[r²SCAN+rVV10] HfF4 (100), ligand transfer F* + AlCl(CH3)2 → Cl* + AlF(CH3)2, which hands Cl to a top Hf atom (originally bonded to 6 F; already with 1 Cl in place of as many F), 1.52 nm² cell (remark: the saddle may be that of another motion): Bader charge of the reacting Hf at the TS = 2.77 e, Bader charge of the reacting F at the TS = -0.85 e, Bader charge of the reacting Al at the TS = 2.38 e, Bader charge of the reacting Cl at the TS = -0.65 e